Al (aluminium) (#225), (111) cleavage through a layer of substitutional S on Al sites, S areal density 3.63 nm⁻², i.e. 1 per 4 in-plane primitive cells, uncharged cell, interlayer spacing 2.30 Å at the cut | r2SCAN meta-GGA (remark: this method missed its lab check) | change in the relaxed work of separation per S atom (its segregation energy from the crystal to the new surface, negative if it embrittles) -1.72 eV | relative change in the relaxed work of separation (from the pure crystal's) -53.0 %
Mo (molybdenum) (#229), (110) cleavage through a layer of substitutional S on Mo sites, S areal density 3.56 nm⁻², i.e. 1 per 4 in-plane primitive cells, uncharged cell, interlayer spacing 2.23 Å at the cut | RPBE on rescaled r²SCAN geometries (remark: the same calculation in r2SCAN missed its lab check) | change in the relaxed work of separation per S atom (its segregation energy from the crystal to the new surface, negative if it embrittles) -2.76 eV | relative change in the relaxed work of separation (from the pure crystal's) -29.3 %
Ru (ruthenium metal) (#194), (0001) cleavage through a layer of substitutional S on Ru sites, S areal density 3.95 nm⁻², i.e. 1 per 4 in-plane primitive cells, uncharged cell, interlayer spacing 2.13 Å at the cut | RPBE on rescaled r²SCAN geometries (remark: the same calculation in r2SCAN missed its lab check) | change in the relaxed work of separation per S atom (its segregation energy from the crystal to the new surface, negative if it embrittles) -2.26 eV | relative change in the relaxed work of separation (from the pure crystal's) -28.6 %
Cu (copper) (#225), (111) cleavage through a layer of substitutional S on Cu sites, S areal density 4.52 nm⁻², i.e. 1 per 4 in-plane primitive cells, uncharged cell, interlayer spacing 2.06 Å at the cut | PBEsol on rescaled r²SCAN geometries (remark: the same calculation in r2SCAN missed its lab check) | change in the relaxed work of separation per S atom (its segregation energy from the crystal to the new surface, negative if it embrittles) -1.33 eV | relative change in the relaxed work of separation (from the pure crystal's) -29.4 %